| compound | space group | case | theory | remark | result |
|---|---|---|---|---|---|
| AgCa | No. 63 | at the lattice parameters of YAg | GGA-PBEsol | - | average DOS within approximately ±0.2 eV of the Fermi level 0.572 states/eV per atom; average vF 5.251 10⁵ m/s; direction-averaged Drude plasma frequency 5.000 eV; direction-averaged ρλ 12.32 10⁻¹⁶ Ω m² |
| Ta2Se | No. 129 | (001) in-plane biaxial strain of +2% | DFT-LDA | - | average DOS within approximately ±0.2 eV of the Fermi level 0.506 states/eV per atom; strain energy per atom 15.29 meV atom⁻¹; average in-plane stress (tensile positive) 7.195 GPa |
| Sr2PtAl2Ga | P-6m2 | - | MACE-MPA-0 (machine-learned potential) | - | bulk modulus 49 GPa |
| Al2Zn4In | No. 12 | - | GGA-PBEsol | without LO-TO splitting | ω_max(Γ) 369 cm^-1 |